{"formula": "4H-SiC(0001) with a monolayer of H (one on each outermost Si atom)", "case": "etch step (*C)3Si• + COF2(g) → (*C)3SiF + COF(g) (the dangling bond taking F from COF2), 0.98 nm² cell", "xc": "r2SCAN+rVV10", "remark": "on the hexagonally stacked one of this polytype's two terraces", "Si-F distance at the transition state (a bond that the reaction forms) [Å]": 2.20, "fluorine–carbon separation in the transition state for the bond that breaks [Å]": 1.51, "lower bound on the wavenumber of the unstable (imaginary) mode at the TS [cm⁻¹]": 626}
{"formula": "hydroxylated α-quartz SiO₂(101̄0) with 7.6 vicinal silanols nm⁻²", "case": "etch step (*O)3SiF + HF(g) + HF(g) → (*O)2SiF2 + *OH + HF(g) (HF breaking the Si-O back bond, with a second HF as the proton's relay), 1.31 nm² cell", "xc": "r2SCAN+rVV10", "remark": "the reference surface relaxed to a lower form", "Si-F distance at the transition state (a bond that the reaction forms) [Å]": 1.99, "F-H distance at the transition state (a bond that the reaction forms) [Å]": 1.23, "O-H distance at the transition state (a bond that the reaction forms) [Å]": 1.14, "transition-state F-H bond length, shorter of the two bonds broken [Å]": 1.07, "F···H distance in the TS, longer of the two bonds that break [Å]": 1.24, "silicon–oxygen separation in the transition state for the bond that breaks [Å]": 1.78}